DFT results

We ran HSE06 on TiWMoAl9 in Fmm2, no. 42 and found that its near-Fermi-level density of states (DOS, window half-width ≈ 0.4 eV) is 0.252 states/eV per atom.
We ran SCAN+rVV10 on Mo4NiCuAl10 in Pmmm, no. 47 and found that its near-Fermi-level density of states (DOS, window half-width ≈ 0.4 eV) is 0.406 states/eV per atom.